When a substitutional Cd impurity at the Ag site in YAgIn5 [P4/mmm] (1/4 substitution) is calculated with vdW-DF, the density of states within about 0.4 eV of the Fermi energy is 0.403 states/eV per atom.
When a neutral Au vacancy (next to 4 O) in AuO [C2/c] (32-atom supercell) is calculated with vdW-DF2, the density of states within about 0.4 eV of the Fermi energy is 0.319 states/eV per atom.
When a neutral Ni vacancy (next to 4 Co, 4 Ni and 4 Pt) in FeCo2PtNi4 [P4mm] (32-atom supercell) is calculated with DFT (r2SCAN), the density of states within about 0.4 eV of the Fermi energy is 0.807 states/eV per atom, the spin polarization near the Fermi level is -63.95 %, the cell spin magnetic moment is 39.66 Bohr magnetons and the highest spin magnetic moment among all atomic sites is 3.090 Bohr magnetons.
We ran MS-B86bl on a substitutional Cd impurity at the Ga site in Ba5Ga2Al3Sn [P-6m2] (doped with 12.5% cadmium) (remark: doubtful) and found that its density of states within about 0.4 eV of the Fermi energy is 0.373 states/eV per atom.
We ran hybrid DFT (HSE06) on a substitutional Mn impurity at the Mo site in MoAl5 [C2/c] (1/6 substitution) and found that its density of states within about 0.4 eV of the Fermi energy is 0.228 states/eV per atom, its spin polarization near the Fermi level is 9.55 %, its cell spin magnetic moment is 2.228 Bohr magnetons and its highest spin magnetic moment among all atomic sites is 3.619 Bohr magnetons.
When SrCoZnP [P4/nmm] is calculated with DFT (PBEsol), the density of states within about 0.4 eV of the Fermi energy is 0.618 states/eV per atom, the spin polarization near the Fermi level is 10.82 % and the highest spin magnetic moment among all atomic sites is 0.279 Bohr magnetons.
When a neutral Si vacancy (site 2 of 3) in Ca2TaPt3Si4 [P-4m2] (40-atom supercell) is calculated with DFT (r2SCAN), the density of states within about 0.4 eV of the Fermi energy is 0.436 states/eV per atom.
We ran optB86b-vdW on Ti5TaIr2 [P-4m2] and found that its density of states within about 0.4 eV of the Fermi energy is 1.197 states/eV per atom.
We ran DFT (r2SCAN) on a substitutional Ge impurity at the Bi site in a sheet of CuZnBi (1/8 substitution) and found that its density of states within about 0.4 eV of the Fermi energy is 0.262 states/eV per atom.
When a substitutional Cu impurity at the Al site in B2 RuAl (1/16 substitution) is calculated with WC, the density of states within about 0.4 eV of the Fermi energy is 0.816 states/eV per atom.
When Cl substituting for S in Pd3S4 [Fd-3m] (1 in 32) is calculated with DFT (r2SCAN), the density of states within about 0.4 eV of the Fermi energy is 0.444 states/eV per atom.
We ran DFT (LDA) on neutral Si on the Ge site in Si4Sn3Ge [P-43m] (32-atom supercell) and found that its density of states within about 0.4 eV of the Fermi energy is 0.031 states/eV per atom.